RPBE//r2SCAN+rVV10 gives the reaction O-H* + O-SiH(NMe2)2* → (O)2SiH(NMe2)* + HNMe2 (later ligand exchange; following O-H* + SiH(NMe2)3 → O-SiH(NMe2)2* + HNMe2; the grafted Si is bonded to one O of the surface) on OH- and H-passivated Si(100)-2×1 with one of each per dimer, lined up on opposite sides of the dimer row (1.18 nm² supercell) (remark: not checked against measurements; may be largely strain) an energy of the separated products relative to the initial state of -0.34 eV, an energy of reaction to the adsorbed products, without desorption of -0.04 eV and a desorption energy of the gaseous byproduct of -0.30 eV.
r2SCAN+rVV10//rev-vdW-DF2 predicts that SiBr(a) → Br(a) + Si(a) on the Mo5Si3(110) surface terminated by Si (remark: not checked against measurements) has a reaction energy relative to isolated adsorbed species, without coadsorbate interactions of -0.26 eV.
rev-vdW-DF2 predicts that HCOOH* → HCOO* + H* on Ir(111) precovered with 7.8 Cl/nm² (surface cell area 1.03 nm²) (remark: not checked against measurements; the search may have missed a lower arrangement of the layer) has a reaction energy relative to isolated adsorbed species, without coadsorbate interactions of 0.14 eV.
r2SCAN on r2SCAN+rVV10 geometries gives the reaction P=O + HCl → P(Cl)-OH of one molecule with one P=O bond in phosphosilicate glass with one P to eight Si (modelled as Si32P4O74) (at one 1.45 Å bond picked as typical, with the attacked P bonded to O at 1.45, O at 1.57, O at 1.58 and O at 1.58 Å, and the double bond's O to 1 P) (remark: the same calculation in r2SCAN+rVV10 missed its lab check on reaction energies; the glass is a bond-switching model) a reaction energy relative to the gas-phase molecule and the pristine glass (negative = exothermic) of 1.12 eV.
rev-vdW-DF2 predicts that Al(CH3)Cl2* → Al(CH3)Cl* + Cl* on Co(0001) (remark: this method puts whole depositions too far uphill; a bond is so stretched that an adsorbate may be little more than its pieces) has a reaction energy relative to isolated adsorbed species, without coadsorbate interactions of -0.03 eV.
RPBE//rev-vdW-DF2 predicts that CH3C(CH2)O* → CH3C(CH)O* + H* on W(110) (remark: not checked against measurements) has a reaction energy relative to isolated adsorbed species, without coadsorbate interactions of -0.55 eV.
optB88-vdW//rev-vdW-DF2 predicts that the conversion of adsorbed CH3NC(CH3)O and adsorbed oxygen into adsorbed CH3C(O)NCH2 and adsorbed OH on Ni(111) (remark: not checked against measurements) has a reaction energy relative to isolated adsorbed species, without coadsorbate interactions of 0.25 eV.
HSE06-D3(BJ)//r2SCAN+rVV10 gives the reaction N-H* + Al2Me6 → N-Al2Me5* + CH4 (first ligand exchange) on (0001) face of β-Si3N4 bearing 6.0 NH2 and 6.0 NH per 100 Å² (1.50 nm² supercell) (remark: not checked against measurements) a ΔE_rxn (separated reactants → separated products) of -0.81 eV, a reaction energy at the best site found, after byproduct desorption and relative to the separated reactants of -2.23 eV, a reaction energy from isolated reactants to adsorbed products (before desorption) of -1.02 eV and a desorption energy of the gaseous byproduct of 0.21 eV.
PBE0-D3(BJ) on r2SCAN+rVV10 geometries predicts that the reaction Te-O + NH3 → Te-NH2 + H-O of one molecule with one Te-O bond in amorphous TeO2 (at one 2.03 Å bond picked as typical, with the attacked Te bonded to 4 O, and the leaving O to 2 Te at an angle of 123° to the bond) (remark: the same calculation in r2SCAN+rVV10 missed its lab check on reaction energies; a learned potential made the glass; other bonds change too; the attacked bond doesn't fully break; the search may have missed a lower form) has a reaction energy relative to the gas-phase molecule and the pristine glass (negative = exothermic) of 1.41 eV.
rev-vdW-DF2 gives the bond-breaking step HCOOH* → HCOO* + hydrogen adatom on molybdenum (110) with a preadsorbed N(CH3)2 density of 4.5 nm⁻² (surface cell area 1.12 nm²) (remark: not checked against measurements; the layer rearranges into a higher form than its reference, and a lower one may exist; an adsorbed state may be short-lived) a reaction energy relative to isolated adsorbed species, without coadsorbate interactions of -1.17 eV.
rev-vdW-DF2 gives the reaction Ru(acac)3* + H* → Ru(acac)2* + Hacac* on Al/Ru-terminated RuAl(110) (Hacac: acetylacetone (enol), acac: acetylacetonate) (remark: this method puts whole depositions too far uphill) a reaction energy relative to isolated adsorbed species, without coadsorbate interactions of -0.31 eV.
rev-vdW-DF2 predicts that the reaction SiH2I2* → SiHI2* + H* on Co/Si-terminated CoSi(100) precovered with 1.9 (Cp) per nm² (1.56 nm² cell) (remark: not checked against measurements; it may split as it lands) has a reaction energy relative to isolated adsorbed species, without coadsorbate interactions of -0.04 eV.